First-principles data

Within LAK on r2SCAN geometries, a Ga atom (bonded to 4 O; to 5 O without the defect; 3.25 Å from the defect) at an O vacancy (charge 0; the missing O was bonded to 1 In and 3 Ga; nearest metals Ga at 1.6 Å, Ga at 1.7 Å, Ga at 2.3 Å, In at 2.7 Å and Ga at 3.2 Å) in amorphous indium-gallium oxide (1:2 In:Ga) (remark: such values missed their lab check; a learned potential made the glass) is found to have a quadrupole coupling C_Q of ⁷¹Ga of -15.2 MHz.

Within DFT (r2SCAN), a Ga atom (bonded to 4 O; 2.76 Å from the defect) at an O vacancy (charge 0; the missing O was bonded to 2 Ga and 1 Zn; nearest metals Zn at 1.3 Å, Ga at 1.6 Å, Ga at 2.8 Å, Ga at 3.2 Å and Ga at 3.5 Å) in amorphous Ga-Zn oxide (Ga:Zn = 2:1) (remark: such values missed their lab check; a learned potential made the glass; includes a lasting rearrangement of the glass) is found to have a quadrupole coupling C_Q of ⁷¹Ga of 20.0 MHz and a field-gradient asymmetry η of 0.42.

A Ga atom (bonded to 4 O at 1.81 to 1.86 Å) (the lower in coupling of 2 such) in amorphous gallium-zinc oxide (5:1 Ga:Zn) (undefected host, quenched structure no. 4) was studied in LAK on r2SCAN geometries (remark: such values missed their lab check; a learned potential made the glass), where its quadrupole coupling C_Q of ⁷¹Ga equals -21.4 MHz.

Within DFT (r2SCAN), a Ga atom (bonded to 5 O; 3.57 Å from the defect) at interstitial H (charge +1; as a hydroxyl; nearest metals Ga at 2.5 Å, In at 2.6 Å, Ga at 2.6 Å, Ga at 2.7 Å and In at 2.8 Å) in amorphous In-Ga oxide (In:Ga = 1:5) (remark: such values missed their lab check; a learned potential made the glass) is found to have a quadrupole coupling C_Q of ⁷¹Ga of 14.3 MHz and a field-gradient asymmetry η of 0.42.

Within LAK on r2SCAN geometries, a Ga atom (bonded to 4 O at 1.80 to 1.87 Å) in amorphous indium-gallium oxide (1:1 In:Ga) (undefected host, quenched structure no. 7) (remark: such values missed their lab check; a learned potential made the glass) is found to have a quadrupole coupling C_Q of ⁷¹Ga of -19.3 MHz.

A Ga atom (bonded to 4 O; 3.94 Å from the defect) at an O vacancy (charge +2; the missing O was bonded to 3 Ga; nearest metals Ga at 1.6 Å, Ga at 2.0 Å, Ga at 2.1 Å, Ga at 3.6 Å and Ga at 3.6 Å) in amorphous Ga₂O₃ was studied in DFT (r2SCAN) (remark: such values missed their lab check; a learned potential made the glass; includes a lasting rearrangement of the glass; the sign means little, as η is near 1), where its quadrupole coupling C_Q of ⁷¹Ga equals 14.5 MHz and its field-gradient asymmetry η equals 0.94.

A Ga atom (neighbours O at 1.82, 1.82 and 1.88 Å; H at 1.62 Å; nearest metal Zn at 2.85 Å; 1.62 Å from the defect) at an O vacancy holding one H (charge +1; as H on metal; the missing O was bonded to 1 Ga and 3 Zn; nearest metals Ga at 1.7 Å, Zn at 2.0 Å, Zn at 2.1 Å, Zn at 2.6 Å and Zn at 3.4 Å) in amorphous In-Ga-Zn oxide (In:Ga:Zn = 1:3:6) was studied in HSE06 on r2SCAN geometries (remark: such values missed their lab check; a learned potential made the glass), where its quadrupole coupling C_Q of ⁷¹Ga equals 10.4 MHz and its field-gradient asymmetry η equals 0.28.

A Ga atom (with a share of the trapped electrons; neighbours O at 1.90, 1.96 and 2.01 Å; nearest metal Ga at 2.62 Å; 1.43 Å from the defect) at an O vacancy with one H 2.9 Å away (charge -1; as H on metal; the missing O was bonded to 1 In and 2 Ga; the metals nearest to the vacant site are Ga at 1.4 Å, Ga at 1.6 Å, In at 2.2 Å, Ga at 2.8 Å and Ga at 3.5 Å) in amorphous mixed oxide of indium, gallium and zinc in the atomic proportions 2:3:1 was studied in LAK on r2SCAN geometries (remark: such values missed their lab check; a learned potential made the glass; metals trap two of the electrons, and in HSE06 such forms are almost never as stable as charge +1), where its quadrupole coupling C_Q of ⁷¹Ga equals -24.3 MHz and its field-gradient asymmetry η equals 0.21.

A Ga atom (bonded to 4 O; 3.46 Å from the defect) at an O vacancy (charge 0; the missing O was bonded to 2 Ga and 1 Zn; nearest metals Ga at 1.6 Å, Zn at 1.7 Å, Ga at 2.8 Å, Zn at 3.0 Å and Ga at 3.2 Å) in amorphous Ga-Zn oxide (Ga:Zn = 1:1) was studied in LAK on r2SCAN geometries (remark: such values missed their lab check; a learned potential made the glass), where its quadrupole coupling C_Q of ⁷¹Ga equals 16.9 MHz.

Within r2SCAN with semicore states, a Ga atom (bonded to 5 O at 1.87 to 2.02 Å) in amorphous mixed oxide of indium, gallium and zinc in the atomic proportions 1:4:1 (undefected host, quenched structure no. 6) (remark: such values missed their lab check; a learned potential made the glass) is found to have a quadrupole coupling C_Q of ⁷¹Ga of -15.8 MHz.

Within HSE06 on r2SCAN geometries, a Ga atom (bonded to 5 O; 3.98 Å from the defect) at an O vacancy (charge +2; the missing O was bonded to 4 In; nearest metals In at 2.2 Å, In at 2.3 Å, In at 2.3 Å, In at 2.5 Å and In at 3.6 Å) in amorphous indium-gallium oxide (2:1 In:Ga) (remark: such values missed their lab check; a learned potential made the glass) is found to have a quadrupole coupling C_Q of ⁷¹Ga of 9.7 MHz.

A Ga atom (bonded to 4 O; 3.33 Å from the defect) at interstitial H (charge -1; as H on metal; nearest metals Zn at 1.6 Å, Ga at 1.8 Å, Zn at 2.9 Å, Ga at 3.0 Å and Ga at 3.3 Å) in amorphous mixed oxide of indium, gallium and zinc in the atomic proportions 1:1:2 was studied in HSE06 on r2SCAN geometries (remark: such values missed their lab check; a learned potential made the glass; usually not the lowest form at this charge; includes a lasting rearrangement of the glass), where its quadrupole coupling C_Q of ⁷¹Ga equals -25.1 MHz.

Within LAK on r2SCAN geometries, a Ga atom (bonded to 4 O; 2.94 Å from the defect) at interstitial H (charge +1; as a hydroxyl; nearest metals Zn at 2.3 Å, In at 2.6 Å, Ga at 2.8 Å, Zn at 2.9 Å and Ga at 2.9 Å) in amorphous In-Ga-Zn oxide (In:Ga:Zn = 1:3:2) (remark: such values missed their lab check; a learned potential made the glass; includes a lasting rearrangement of the glass; the sign means little, as η is near 1) is found to have a quadrupole coupling C_Q of ⁷¹Ga of 11.1 MHz.